{"compound": "gaseous Ru(CO)4(thf)⁺", "system": "doublet, cation of: tetracarbonyl(tetrahydrofuran)ruthenium", "method": "ωB97X-D3(BJ)", "largest C-Ru-O angle [degrees]": 169}